1. LaNi<sub>9</sub>Si<sub>2</sub> [I4<sub>1</sub>/amd, #141]: r2SCAN meta-GGA absorption of a small sphere in water (400 to 700 nm) 17 μm²/μm³, absorption of a small sphere in water (700 to 1350 nm) 3.5 μm²/μm³
2. CsF<sub>3</sub>H<sub>2</sub> [P2<sub>1</sub>2<sub>1</sub>2<sub>1</sub>, #19]: r2SCAN + spin-orbit coupling valence spin splitting 2 meV, conduction spin splitting 0.00 meV
3. Mn<sub>3</sub>Na<sub>4</sub>PaSe<sub>8</sub> [R-3m, #166]: r2SCAN meta-GGA electrons per atom (filled shells, Mn 3d) 5.3, band centre from the Fermi level (filled shells, Mn 3d) -3.18 eV, electrons per atom (filled shells, Pa 6d) 2.8, electrons per atom (filled shells, Pa 5f) 1.7, band centre from the Fermi level (filled shells, Pa 5f) -1.73 eV, electrons per atom (filled shells, Se 4p) 4.9
4. CdF<sub>6</sub>Li<sub>2</sub>Mn [R3, #146]: r2SCAN+U magnetisation 0.52 T